Task: estimate the rev-vdW-DF2 result for the band of the bend of OH bonded to Si (one mode per cell) at the reacting site after the step O-H* + SiPh(OMe)3 → O-SiPh(OMe)2* + MeOH on SiO₂ (amorphous, surface OH: 4.1 nm⁻²) (simulation cell of 1.5 nm²) (remark: not checked against measurements; one small patch, and a learned potential made the glass; the product may have lower forms).
Answer: I_IR per cell (E ⊥ surface) 23 km/mol